DFT results

| crystal | system | functional | remark | bond-averaged Br-Ge ICOHP for added Br atoms with Ge coordination number 1 [eV] | mean ICOBI per Br–Ge bond, added Br with 1 Ge neighbors |
|---|---|---|---|---|---|
| HBr adsorbed on clean Ge(100)-p(2×2) with tilted dimers, 1.6 molecules nm⁻² | 1.28 nm² surface cell | r2SCAN+rVV10 | from a provisional projection | -5.60 | 0.89 |